First-principles data

According to PBE, the (010) surface plane of Ni2GeSi (space group Pmn21) (5.3 Å film) has a nearest-neighbor distance averaged over all atoms of 2.355 angstrom, a height difference between the highest and lowest nuclei in the film of 4.594 angstrom and a minimum distance between any two atoms of 2.295 angstrom.
At the PBEsol level, the (010) surface plane of MoSi2C3 (space group Imm2) (14.4 Å film) shows a nearest-neighbor distance averaged over all atoms of 1.864 angstrom, a height difference between the highest and lowest nuclei in the film of 12.89 angstrom and a minimum distance between any two atoms of 1.772 angstrom.
At the r2SCAN level, the (11-20) surface of ferroelectric LiNbO3 (space group R3c) (10.3 Å film) shows a nearest-neighbor distance averaged over all atoms of 1.874 angstrom, a height difference between the highest and lowest nuclei in the film of 9.621 angstrom and a minimum distance between any two atoms of 1.760 angstrom.
At the LDA level, the (11-20) surface plane of CoAg (space group P-6m2) (5.3 Å film) shows a nearest-neighbor distance averaged over all atoms of 2.369 angstrom, a height difference between the highest and lowest nuclei in the film of 4.200 angstrom and a minimum distance between any two atoms of 2.164 angstrom.